First-principles data

DFT (PBEsol) run on (010) orthorhombic TaRh2 surface (Cmmm, No. 65), film thickness 17.9 Å finished: theoretical energy gap = 0.00 eV
DFT (PBEsol) run on tetragonal CaPdBN (P4/nmm, No. 129) finished: formation energy per atom = -0.99 eV per atom
DFT (PBEsol) run on (001) orthorhombic MnFe2 surface (Fmmm, No. 69), film thickness 17.9 Å finished: total magnetic moment per atom = 1.69 μB per atom
hybrid DFT (HSE06) run on Mg8SiSn3, (111) film, about 12 Å thick, with Zn for the outermost Mg finished: theoretical energy gap = 0.19 eV